Computed values

r2SCAN gives Ti substituting for Nb (site 3 of 3) in TaNb5Mo6 (C2/m) (1 in 10) a substitution energy E_sub of 0.2 eV.
r2SCAN+rVV10 gives substitutional Ga on the Ti site (GaTi) in ilmenite nickel titanium trioxide (1 out of 8) (remark: not the ground state; doubtful: it includes the strain energy of another functional's geometry) a substitution energy E_sub of 5.4 eV.
r2SCAN gives substitutional Se on the P site (SeP) (site 4 of 4) in monoclinic Ga3 In2 P4 Sb1 (Cm) (1 out of 12) a substitution energy E_sub of 0.3 eV.
PBEsol predicts that Sb substituting for Sn in La4Sn3 (I-43d) (1 in 12) has a substitution energy E_sub of -0.9 eV.
HSE06 gives substitutional Pb on the Ge site (PbGe) (next to 1 Ge and 4 Rh) in orthorhombic Ge4 Ir1 Rh3 Y2 (C222) (1 out of 12) a substitution energy E_sub of 2.0 eV.
HSE06 gives Au substituting for Hg (site 1 of 4) in CdHg4Zn3Te8 (Cm) (1 in 12) (remark: doubtful: it includes the strain energy of another functional's geometry) a substitution energy E_sub of 0.8 eV.
MACE-MPA-0 (machine-learned potential) predicts that Ti substituting for In in InAl4BAs6 (P3m1) (1 in 4) has a substitution energy E_sub of -0.3 eV.
r2SCAN predicts that substitutional Ru on the Bi site (RuBi) in eulytite-type bismuth orthogermanate (1 out of 8) has a substitution energy E_sub of 3.2 eV.
r2SCAN+D3(BJ) predicts that Ga substituting for Ge in Y2GeMoO8 (I-4) (1 in 4) has a substitution energy E_sub of 2.2 eV.
BEEF-vdW predicts that Al substituting for Sc in ScBiRu2O6 (R3) (1 in 4) (remark: doubtful: it includes the strain energy of another functional's geometry) has a substitution energy E_sub of 2.1 eV.
PBEsol predicts that substitutional Sb on the Ge site (SbGe) (site 2 of 2) in tetragonal Ge5 La8 Pt1 (I-4) (1 out of 10) has a substitution energy E_sub of -0.7 eV.
BLYP predicts that substitutional Ga on the Zn site (GaZn) (next to 2 S and 2 Se) in orthorhombic Cd2 S2 Se3 Zn3 (Imm2) (1 out of 9) (remark: doubtful: it includes the strain energy of another functional's geometry) has a substitution energy E_sub of 1.2 eV.
r2SCAN predicts that substitutional In on the Zn site (InZn) in monoclinic Ag4 Zn1 (C2/m) (1 out of 7) has a substitution energy E_sub of 0.0 eV.
mBEEF predicts that substitutional Li on the Cr site (LiCr) in orthorhombic Cr1 Fr2 Se2 (Ibam) (1 out of 6) (remark: doubtful: it includes the strain energy of another functional's geometry) has a substitution energy E_sub of -1.7 eV.
SOGGA gives substitutional In on the Sn site (InSn) in monoclinic Ni6 Se2 Sn1 (Cm) (1 out of 4) (remark: doubtful: it includes the strain energy of another functional's geometry) a substitution energy E_sub of 0.5 eV.
r2SCAN predicts that Pb substituting for In in chalcopyrite AgInS2 (I-42d) (1 in 8) has a substitution energy E_sub of 1.6 eV.
r2SCAN gives substitutional Cd on the Au site (CdAu) (next to 3 In and 6 Lu) in trigonal Au1 In1 Lu1 (P31m) (1 out of 9) a substitution energy E_sub of 1.4 eV.
MACE-MPA-0 (machine-learned potential) gives substitutional Zn on the Sn site (ZnSn) in tetragonal rutile tin(IV) oxide (1 out of 8) a substitution energy E_sub of 4.1 eV.
PBEsol+D3 gives substitutional Zn on the Cd site (ZnCd) in monoclinic Cd1 Cu2 S2 Se2 Si1 (C2) (1 out of 4) (remark: doubtful: it includes the strain energy of another functional's geometry) a substitution energy E_sub of 0.1 eV.
PBEsol gives Mg substituting for In (site 2 of 4) in In4AlAsSb4 (P1) (1 in 12) (remark: doubtful) a substitution energy E_sub of 0.0 eV.
HSE06 gives substitutional Fe on the Co site (FeCo) in tetragonal Co8 Rh1 S8 (I4/mmm) (1 out of 16) (remark: doubtful: the cell isn't fully relaxed) a substitution energy E_sub of 0.7 eV.
LDA gives substitutional In on the Al site (InAl) (site 3 of 7) in trigonal Al7 Ga1 Sb8 (P3m1) (1 out of 21) (remark: doubtful: it includes the strain energy of another functional's geometry) a substitution energy E_sub of 0.2 eV.
r2SCAN gives substitutional Zn on the Fe site (ZnFe) in tetragonal Fe1 Pt2 Ta1 (P4/mmm) (1 out of 8) (remark: doubtful: it includes the strain energy of another functional's geometry) a substitution energy E_sub of 0.6 eV.
PBEsol gives substitutional Ag on the Cu site (AgCu) in rhombohedral Cu1 Rh3 Y2 (R-3m) (1 out of 4) a substitution energy E_sub of 0.5 eV.
MS1 gives substitutional Na on the Li site (NaLi) in hexagonal Ba1 Li1 Sb1 (P63/mmc) (1 out of 8) a substitution energy E_sub of 0.6 eV.
WC predicts that substitutional Ge on the Bi site (GeBi) (12-fold site) in monoclinic Bi5 In5 Sn2 (C2/m) (1 out of 15) (remark: doubtful: it includes the strain energy of another functional's geometry) has a substitution energy E_sub of 0.5 eV.
PBEsol predicts that substitutional P on the Sb site (PSb) in tetragonal Bi2 Sb1 Zr4 (I-42d) (1 out of 4) has a substitution energy E_sub of -1.0 eV.
SevenNet-l3i5 (machine-learned potential) predicts that substitutional F on the N site (FN) in tetragonal La1 N1 Rh2 Si2 (I4/mmm) (1 out of 5) has a substitution energy E_sub of -2.0 eV.
PET-OMat-S (machine-learned potential) gives substitutional Zr on the Nb site (ZrNb) in rhombohedral C4 Cr1 Nb1 Ta2 (R3m) (1 out of 4) a substitution energy E_sub of -0.9 eV.
PBEsol gives Sc substituting for Zr in Zr2Ag3 (I4/mmm) (1 in 10) a substitution energy E_sub of -0.2 eV.
PBEsol predicts that substitutional W on the Zr site (WZr) in monoclinic C3 N3 Nb2 Zr4 (C2/m) (1 out of 12) has a substitution energy E_sub of 3.0 eV.
r2SCAN predicts that substitutional Ta on the vanadium site (Ta_V) (site 2 of 2) in tetragonal In1 O8 V2 Y1 (I-4m2) (1 out of 6) has a substitution energy E_sub of -0.6 eV.